| formula | symmetry | case | measured | theory | calculated band gap [eV] |
|---|---|---|---|---|---|
| Ta-Rh-Co-Pt compound TaRhCoPt | Pmmm | - | - | DFT-LDA | 0.0 |
| Ag₂InSbSe₄ | F222 | - | - | GGA-PBEsol | 0.0 |
| Hf₂Sn₂SSe₇ | P3m1 | - | - | HSE | 1.1 |
| TiSiC₂ | R3m | 12% unlike-species pairs, R3m ordering | - | HSE | 1.1 |
| CdSbI | P21/m | - | - | rVV10 | 0.0 |
| Cd₄Hg₃S₂Se₅ | R3m | - | - | HSE | 0.0 |
| K₂SF₂Cl₄ | I4/mmm | lattice parameters set to K₂SeF₂Cl₄ values | - | DD-RSH-CAM | 4.3 |
| Mn-Fe-Pt-Pd compound MnFe₄Pt₃Pd₄ | Pmmm | lattice parameters set to MnFe₄Pt₃Ni₄ values | - | HSE | 0.0 |
| AlWN₃ (aluminum tungsten nitride) | Pmc2₁ | - | - | RS-DDH | 2.1 |
| CdZn5Se4Te2 | P31m | -0.8% biaxial strain in the (0001) plane | - | DFT-LDA | 0.8 |
| W₄AlGeC₂ | P6̄m2 | - | - | HSE | 0.0 |
| RbLiGeF6 | P312 | +1% biaxial strain in the (11-20) plane | - | PBEsol0 | 9.4 |
| KVN2 | Fd-3m | - | - | GGA-PBEsol | 0.6 |
| PbCdF₄ (lead cadmium fluoride) | P4/mmm | - | - | HSE | 4.5 |
| Ti-W-Cu compound Ti₂W₂Cu₃ | P3m1 | - | - | r2SCAN+SOC | 0.0 |
| C6H8Cl2N2Pd | P2/c | +1% biaxial strain in the (010) plane | - | HSE | 2.9 |
| Ba₂Sb₂O₇ | C2/m | lattice parameters set to Ba₂As₂O₇ values | - | HSE | 4.2 |
| C₆H₁₀Cl₄N₄Pt | P1̄ | at p = 3 GPa | - | M05 | 5.2 |
| SrMnNiGe2 | C2 | - | - | HISS | 0.0 |
| B1 lead sulphide | - | - | band gap 0.41 eV (bulk) | GGA-PBEsol | 0.2 |
| CuBSSe | Cc | - | - | GGA-PBEsol | 1.3 |
| BeZn₃SeTe₃ | Amm2 | - | - | HSE | 2.1 |
| CClP | I4mm | - | - | DD-RSH-CAM | 6.6 |
| MgAl₁₀O₁₆ (magnesium aluminum oxide) | R3m | +1.6% strain along the [11̄00] axis, no transverse cell relaxation | - | HSE | 6.4 |
| Sc₂AlBN₄ | P6̄m2 | - | - | DFT-LDA | 0.6 |
| CoAu3Ta4 | P-3m1 | - | - | HSE | 0.0 |
| AuAlS₂ (gold aluminum sulfide) | P4₂/m | - | - | HSE | 4.5 |
| ScTi3Co8 | R3m | - | - | HSE | 0.0 |
| Ti3MoCu2 | P-3m1 | - | - | MS-PBEl | 0.0 |
| BeHg₃STe₃ | R3m | - | - | MVS | 0.5 |
| CrRuP (chromium ruthenium phosphide) | Pnma | at p = 2.5 GPa | - | HSE | 0.4 |
| Ti-Mo compound Ti₅Mo₃ | P4/mmm | -2.25% strain along the [001] axis, no transverse cell relaxation | unstrained Ti0.625Mo0.375 (alloy, bcc, Im-3m): band gap 0 eV (a metal, no gap) | MS-B86bl | 0.0 |